| Formula | System | Method | Remark | Segregation energy from a substitutional site in bulk Cu (negative if bound) [eV] |
|---|---|---|---|---|
| Re solute atom at the [1-10]-axis Σ11 symmetric tilt CSL boundary on the (113) plane of fcc Cu | substituting on the most open Cu site, one solute atom per 0.85 nm² | r2SCAN | this method missed its lab check | -0.09 |